Simulation summary

Formula  Theory  Minimum adsorbate–surface N–Pt distance [Å]  C-N bond length of the adsorbed species [Å]
HN(CH3)2 adsorbed on Pt(111)  rev-vdW-DF2  2.15  1.48